Calculated properties

crystal; system; functional; remark; E_seg (vs. film center, negative = favorable) [eV per Y]
free-standing Hf0.5Zr0.5O2 slab (parent phase: polar orthorhombic Pca21, orientation: (010), cation layers: 6); polar axis c, Hf and Zr in alternate planes, 2×1 cell, bare, doped with 2 Y for Hf and 1 O vacancy per 53 Å² cell, dopants in the outermost cation layer; r2SCAN on r2SCAN+rVV10 geometries; "the same calculation in r2SCAN+rVV10 missed its lab check; includes a rearrangement of a face with the dopants in the middle"; 0.088